Simulation summary

| Formula | Space group | Case | Method | Remark | Result | observed |
|---|---|---|---|---|---|---|
| delafossite CuInO2 | R-3m | - | HSE06 | - | calculated max. energy gap near EF 1.760 eV; calculated energy gap between occupied and unoccupied states 1.760 eV | - |
| SiO2 | C2221 | (110) surface, 8.8 Å film | r²SCAN | - | surface energy per unit area 1.72 J m⁻² | SiO2 (amorphous): mean surface energy = 0.26 J/m² (296 K, total surface energy (enthalpy), heat of solution) |
| PtPd5Si3 | Amm2 | neutral Si-on-Pt antisite, 36-atom cell, from the pure elements | WC | doubtful: it includes the strain energy of another functional's geometry | formation energy 1.99 eV | - |
| ordered CuIn0.5Al1.5 (110) | Fmm2 | 4.3 Å thin film | PBE | - | WF 4.33 eV | - |
| Ti2VN3 | I4/mmm | (001) surface, 12.5 Å film | r²SCAN | - | average DOS within approximately ±0.2 eV of the Fermi level 0.510 states/eV per atom | - |
| Li2CaSiO4 (100) | I-42m | 5.0 Å thin film | LDA | - | EA 3.31 eV | - |
| ReMoO6 | - | two-dimensional crystal | RPBE | doubtful | WF 6.29 eV | - |
| ordered In0.5Ga0.5AlO3 | Cm | Si at the In position, 1 out of 4 | PBEsol | - | substitution energy E_sub -1.34 eV | - |
| InAlPSb | R3m | (11-20) surface, 6.4 Å film | r2SCAN+D3(BJ) | - | E_vac − E_VBM 5.31 eV | - |
| hcp Pt | P63/mmc | (10-10) surface, 12.0 Å film | LDA | doubtful: it includes the strain energy of another functional's geometry | surface energy per unit area 1.58 J m⁻² | Pt (Fm-3m): mean surface energy = 2.28 J/m² (at the melting point) |
| AlGa3N4 | Cm | - | HSE06@PBE | - | calculated VBM–CBM gap 3.74 eV | Al0.25Ga0.75N (alloy): optical gap = 4.2 eV (film, nanostructure, 10 K, approximate absorption edge, waveguide layer in GaN quantum dot heterostructure, photoluminescence excitation) |
| SnMoS2Se2 | P3m1 | - | r2SCAN+rVV10 | - | average DOS within approximately ±0.4 eV of the Fermi level 0.170 states/eV per atom | - |
| MoS2 | - | As at the S position in a sheet, 1 out of 24 | r²SCAN | - | calculated max. energy gap near EF 1.605 eV; calculated energy gap between occupied and unoccupied states 0.000 eV | - |
| KLaTi2O6 (100) | I-42m | 8.2 Å thin film | PBEsol | - | mean distance to the closest neighbouring atom 1.994 Å; film thickness t from the outermost nuclear positions 7.517 Å; shortest interatomic distance 1.765 Å | - |
| PdNiGeSi (010) | Pmc21 | 5.9 Å thin film | PBE | - | WF 4.17 eV | - |
| In2CS (11-20) | R3m | 7.7 Å thin film | PBE | - | mean distance to the closest neighbouring atom 2.263 Å; film thickness t from the outermost nuclear positions 6.104 Å; shortest interatomic distance 2.132 Å | - |